Calculated properties

PBE gives rhombohedral ordered In0.75Al0.25P (space group R3m) an E_f of -0.32 eV per atom.